Q: What does r2SCAN+rVV10 give for YScCu2O4 [P-3m1]?
A: The formation enthalpy is -2.6 eV/atom.

Task: estimate the r2SCAN meta-GGA result for Cr substituting for Ag in Ag2O3 [Fdd2] (1 in 12) (remark: doubtful).
Answer: substitution energy E_sub -4.9 eV